Simulation summary

Crystal; Symmetry; Case; Functional; Remark; Result
RhIr4; I4/m; -; r²SCAN; -; "Vzz at the Ir nucleus -0.98 ×10²¹ V/m²; EFG asymmetry parameter η at the Ir site 0.16; magnitude of the Ir quadrupole coupling constant 19.3 MHz; frequency of the uppermost Ir NQR line 9.71 MHz"
tetragonal zircon BiVO4; I41/amd; Cl on O's site, in the growth that favours it most; r2SCAN with HSE06 band edges; further charges may be stable; E_f(q = +1, EF = E_VBM) -0.51 eV
keutschite (AgCu2AsS4); -; Mo_As defect; HSE; -; "charge-state transition level (+1/0) referenced to the VBM 0.51 eV; charge-state transition level (+1/0) under the CBM 0.69 eV; charge-state transition level (0/−1) referenced to the VBM 0.89 eV; charge-state transition level (0/−1) under the CBM 0.31 eV"
MnRhZn4; Immm; -; r2SCAN + spin-orbit coupling; -; "anisotropy constant K 0.050 MJ/m³; magnetocrystalline anisotropy energy 0.026 meV per magnetic atom"
Fe3Si on Si(110), with interfacial Er; -; -; r²SCAN; -; energy per unit interface area 0.31 J m⁻²
manganese distannide (MnSn2); I4/mcm; -; r2SCAN + spin-orbit coupling; -; "anisotropy constant K -1.06 MJ/m³; magnetocrystalline anisotropy energy -0.42 meV per magnetic atom"
LaMnAl4; Pmma; -; r2SCAN + spin-orbit coupling; -; "local orbital moment on La for spin quantisation along the c axis -0.004 Bohr magnetons; local orbital moment on Mn for spin quantisation along the c axis 0.024 Bohr magnetons; m_orb(La) for M ∥ b -0.002 Bohr magnetons; m_orb(Mn) for M ∥ b 0.011 Bohr magnetons"
strontianite (strontium carbonate); Pnma; calculated at 600 K; r²SCAN; -; coherences' conductivity κC as a percentage of total lattice thermal conductivity 17
YScGe2O7; C2; -; r²SCAN; -; "rms displacement of Ge along the a axis at 298 K 0.068 angstrom; rms displacement of Ge along the b axis at 298 K 0.070 angstrom; Ge c-axis RMS displacement at 298 K 0.068 angstrom; rms displacement of O along the a axis at 298 K 0.090 angstrom; rms displacement of O along the b axis at 298 K 0.092 angstrom; O c-axis RMS displacement at 298 K 0.111 angstrom"
Ba2MgIr; R3m; -; r2SCAN+rVV10; -; "minimum Mg–Ir interatomic distance 2.64 angstrom; minimum Ba–Ir interatomic distance 3.38 angstrom; minimum Ba–Mg interatomic distance 3.39 angstrom"
GdScGe; I4/mmm; -; GGA-PBEsol; -; current spin polarization (majority spin positive) -4 %
MnNiIr2; P4/mmm; -; r2SCAN + spin-orbit coupling; -; "anisotropy constant K -18.9 MJ/m³; magnetocrystalline anisotropy energy -6.1 meV per magnetic atom"